rev-vdW-DF2 run on ScBr2 adsorbed on Sc/Si-terminated ScSi(010) (axes c < a < b) finished: d_min(Sc–Si), adsorbate Sc to surface Si = 2.60 Å, d_min(Sc_ads-Sc_surf) = 3.37 Å, d_min(Br–Sc), adsorbate Br to surface Sc = 2.74 Å, Sc–Br bond length in the adsorbate = 2.60 Å